{"compound": "bare (100) face of TiN", "system": "MoCl5 adsorbed on a full inhibitor layer of octylphosphonic acid (bound by OctPO3H2 → PC8H18O3* + ½ H2; 5.0 per nm²), less one molecule per cell,, 1.78 nm² supercell", "method": "transition-state theory on optB88-vdW//r²SCAN+rVV10", "remark": "not checked against measurements; each molecule is taken to wait as the bound ion; the adsorbed precursor is ionized, so this holds only at about one per cell; with estimated vibrations", "molecular desorption activation energy from the local Arrhenius slope at 400 °C [eV]": 1.47, "log10 of the rate constant for non-dissociative desorption in s⁻¹ at 250 °C": 2.6, "log10 of the rate constant for non-dissociative desorption in s⁻¹ at 400 °C": 5.8, "log10 of the rate constant for non-dissociative desorption in s⁻¹ at 550 °C": 7.8}
{"compound": "amorphous HfO₂ with 6.7 OH/nm²", "system": "tris(methylcyclopentadienyl)yttrium adsorbed on a full inhibitor layer of (dimethylamino)trimethylsilane (bound by SiMe3(NMe2) + H* → SiC3H9* + C2H7N; 2.5 per nm²), 1.19 nm² supercell", "method": "rev-vdW-DF2//r²SCAN+rVV10", "remark": "not checked against measurements; one patch of a glass that a learned potential made", "molecular ΔE_ads (negative for binding) [eV]": -0.75}
{"compound": "amorphous SiO₂ with 4.1 OH/nm²", "system": "reaction O-H* + MoCl5 → O-MoCl4* + HCl at a full inhibitor layer of (dimethylamino)dimethyl(octyl)silane (bound by SiMe2(nOct)(NMe2) + H* → SiC10H23* + C2H7N; 2.8 per nm²), 1.45 nm² supercell", "method": "rev-vdW-DF2//r²SCAN+rVV10", "remark": "not checked against measurements; one patch of a glass that a learned potential made; the slab has a lower form", "ΔEr for forming the adsorbed products from the non-interacting reactants [eV]": 2.61}
{"compound": "clean (110) facet of W", "system": "reaction TaCl5 → TaCl4* + Cl* at a full inhibitor layer of butanethiol (bound by BuSH → C4H9S* + ½ H2; 6.1 per nm²), less one molecule per cell,, 1.48 nm² supercell", "method": "r²SCAN+rVV10", "remark": "the inhibitors move aside, over an unknown barrier; the reference layer relaxed to a lower form", "Bader net atomic charge of the reacting W at the saddle point [e]": 0.24, "Bader net atomic charge of the reacting Ta at the saddle point [e]": 1.72, "Bader net atomic charge of the reacting Cl at the saddle point [e]": -0.63}
{"compound": "Ru(0001) precovered with one monolayer of H in threefold fcc hollows", "system": "reaction Ru(tmm)(CO)3 → C7H5O3Ru* + H* (by C-H scission; Ru(tmm)(CO)3 = tricarbonyl(trimethylenemethane)ruthenium), 1.01 nm² supercell", "method": "optB88-vdW//r²SCAN+rVV10", "remark": "r2SCAN+rVV10 missed its lab check on barriers", "ETS − EIS, with the adsorbed state as initial state (IS) [eV]": 2.07, "ETS relative to the separated reactants [eV]": 1.50}
{"compound": "amorphous Al₂O₃ with 7.2 OH/nm²", "system": "H2 adsorbed on a full inhibitor layer of 2,2,6,6-tetramethyl-3,5-heptanedione (enol) (bound by Hthd + OH* → C11H19O2* + H2O; 1.8 per nm²), 1.11 nm² supercell", "method": "transition-state theory on ωB97M-V//r²SCAN+rVV10", "remark": "r2SCAN+rVV10 missed its lab check on layers' densities and losses; one patch of a glass that a learned potential made; the slab has a lower form", "log10 of the rate constant for non-dissociative desorption in s⁻¹ at 150 °C": 12.8, "log10 of the rate constant for non-dissociative desorption in s⁻¹ at 250 °C": 13.0, "log10 of the rate constant for non-dissociative desorption in s⁻¹ at 350 °C": 13.0, "log10 of the rate constant for non-dissociative desorption in s⁻¹ at 450 °C": 13.1}
{"compound": "clean (111) facet of Cu", "system": "tricarbonyl(1,3-cyclohexadiene)ruthenium adsorbed on a full inhibitor layer of aniline (bound by aniline → C6H6N* + ½ H2; 5.4 per nm²), 1.48 nm² supercell", "method": "r²SCAN+rVV10", "remark": "not checked against measurements", "molecular ΔE_ads (negative for binding) [eV]": -0.45}